{"compound": "orthorhombic SrK2F4", "space_group": "Pbam, orthorhombic", "method": "r2SCAN meta-GGA", "distance between the nearest strontium and fluorine atoms [Å]": 2.39, "distance between the nearest potassium and fluorine atoms [Å]": 2.63}
{"compound": "tetragonal Na2HAt", "space_group": "P4/nmm, tetragonal", "method": "r2SCAN meta-GGA", "distance between the nearest sodium and hydrogen atoms [Å]": 2.29, "distance between the nearest sodium and astatine atoms [Å]": 3.27}